DFT results

compound & case & theory & remark & overall reaction energy per atom removed [eV] \\
\hline
five-coordinate site of GaF3(01-12) & reaction Ga* + 3 F* + 2 HCl(g) → Ga vacancy + GaFCl2(g) + 2 HF(g) at a top Ga atom (originally bonded to 5 F), simulation cell with a 2.01 nm² cross-section parallel to the surface & rev-vdW-DF2//r2SCAN+rVV10 & r2SCAN+rVV10 missed its lab check on which materials etch & 2.96 \\
MgO (100) surface, no adsorbates & reaction Mg* + 2 Hacnac(g) → Mg vacancy holding 2 H + Mg(acnac)2(g) (acnac = 4-iminopent-2-en-2-olate) at a top Mg atom (originally bonded to 5 O), simulation cell with a 1.41 nm² cross-section parallel to the surface & r2SCAN+rVV10 & this method missed its lab check on which materials etch & 0.52 \\